| Formula | Symmetry | System | Method | Remark | Result |
|---|---|---|---|---|---|
| gas-phase dissociative electron attachment e⁻ + EtNH2 → CH3CHNH2⁻ + H | - | parent molecule: ethylamine | r2SCAN-D4//ωB97X-D3(BJ) | not checked against measurements | thermochemical threshold energy at 0 K 4.24 eV |
| a-SiO2 (4.1 OH/nm²) | - | reaction O-H* + Mo(cht)(CO)3 → O-Mo(CO)3(cht·H)* (Mo(cht)(CO)3 = tricarbonyl(cycloheptatriene)molybdenum) at a full inhibitor layer of trimethoxy(propyl)silane (bound by Si(nPr)(OMe)3 + H* → SiC5H13O2* + CH4O; 2.8 per nm²), less one molecule per cell,, surface cell area 1.45 nm², p = 10 Pa | transition-state theory on ωB97M-V//r2SCAN+rVV10 | not checked against measurements; an unconfirmed saddle; one patch of a glass that a learned potential made; the product can fall back, so it assumes a further step that takes 1 s; the slab has a lower form; with estimated vibrations | log10 of the net rate per site in s⁻¹, ignoring competing reactions (150 °C) -7.7; log10 of the net rate per site in s⁻¹, ignoring competing reactions (250 °C) -8.8; log10 of the net rate per site in s⁻¹, ignoring competing reactions (350 °C) -9.7 |
| β-WB | Cmcm | (011) top surface, current along [100], single crystal with fully diffuse surfaces | r2SCAN + a Boltzmann size-effect model | not checked against measurements; its bulk resistivity comes from a calculation that missed its lab check | thin-film resistivity at 295 K (5 nm thick) 28.6 μΩ cm; thin-film resistivity at 295 K (10 nm thick) 22.6 μΩ cm; thin-film resistivity at 295 K (20 nm thick) 19.4 μΩ cm |
| MoP | No. 187 | suspended (0001)-oriented film, 1.43 nm in thickness,, conduction along [1-100] at 300 K, 9 layers of atoms, each face ending in molybdenum | PBEsol + non-self-consistent spin-orbit coupling on rescaled r2SCAN geometries | not checked against measurements | ballistic conductance per width (Fermi level shifted by -0.2 eV) 13.9 G₀/nm; ballistic conductance per width (Fermi level shifted by -0.1 eV) 12.6 G₀/nm; ballistic conductance per width (Fermi level shifted by +0.1 eV) 10.7 G₀/nm; ballistic conductance per width (Fermi level shifted by +0.2 eV) 11.0 G₀/nm |
| V_O in amorphous In-Ga-Zn-O (In:Ga:Zn = 1:1:4 at. ratio) | - | sample average | r2SCAN + transition-state theory | a learned potential made the glass; not checked against measurements | log10 of the defect's diffusivity in cm²/s (at 100 °C, Fermi level at the conduction band minimum, with trapping at charge 0) -19.8; log10 of the defect's diffusivity in cm²/s (at 200 °C, Fermi level at the conduction band minimum, with trapping at charge 0) -15.9; log10 of the defect's diffusivity in cm²/s (at 300 °C, Fermi level at the conduction band minimum, with trapping at charge 0) -13.3; log10 of the defect's diffusivity in cm²/s (at 400 °C, Fermi level at the conduction band minimum, with trapping at charge 0) -11.4 |
| Br-precovered Mo(110) (5.3 Br per nm²) with adsorbed HBr | - | surface cell area 1.12 nm² | rev-vdW-DF2 | this method missed its lab check on clean surfaces | adsorption energy (negative if bound) -0.32 eV; change in adsorption energy from the clean surface (positive if weaker) 0.20 eV |
| a-InGaZnO4 at a low density of 5.24 g/cm³ | - | O atom (neighbours Ga at 1.91 Å (which has 4 O), Zn at 1.95 Å (4 O), In at 2.17 Å (5 O)), pristine structure from quench run 1, 1 eV line broadening, absolute energy scale set by the measured peak of ZnO | r2SCAN with half a core hole | not checked against measurements; a learned potential made the glass | peak cross-section of the O K-edge absorption (1st of 3 peaks) 1.13 Mb; peak cross-section of the O K-edge absorption (2nd of 3 peaks) 0.87 Mb; peak cross-section of the O K-edge absorption (3rd of 3 peaks) 0.73 Mb |
| gas-phase dissociative ionization e⁻ + Ge(NHMe)(NEtMe) → Ge(NEtMe)⁺ + NHMe + 2 e⁻ | - | - | PBE0-D3(BJ)//ωB97X-D3(BJ) | not checked against measurements | thermochemical threshold energy at 0 K 9.44 eV |
| bare beta-Ga2O3(010) | - | reaction Ga(OCH3)2* + CH3OH(g) → Ga(OCH3)3* + H* (on O) at a top Ga atom (originally bonded to 3 O), 1.37 nm² surface cell | rev-vdW-DF2//r2SCAN+rVV10 | not checked against measurements; the surface is metastable, as it has a lower form | reaction energy of the ligand's uptake -1.22 eV |
| Cl substituting for Al at the Σ7 (321)[-111] symmetric tilt grain boundary in CsCl-type RuAl | - | one solute atom per 1.00 nm² | RPBE | not checked against measurements | Rice-Wang change in the work of separation per solute atom (negative if embrittling) (solute at its most stable site on either fracture surface) -3.59 eV |
| β-Si3N4(0001) with 6.0 NH2 and 6.0 NH per nm² | - | band of the bend of NH bonded to two Si (mixed with the Si-N stretch of NH2 bonded to Si; the 3rd highest in wavenumber of 4 such; one mode per cell) at the reacting site after the step N-HfCl3* + NH3 → N-HfCl2(NH2)* + HCl (earlier: HfCl4 binds at N-H and loses Cl as HCl), 1.5 nm² cell | r2SCAN+rVV10 | not checked against measurements; the product may have lower forms | infrared intensity (per cell, field normal to the surface) 5.0 km/mol |
| gaseous CoCp(C2H4)(CO) | - | - | PBE0-D3(BJ) | - | dipole moment 1.68 D; HOMO energy -5.96 eV; calculated HOMO-LUMO gap 5.29 eV; zero-point energy 389.5 kJ/mol; standard entropy at 298 K 398 J/(mol K); harmonic wavenumber of the strongest infrared band 2097 cm-1 |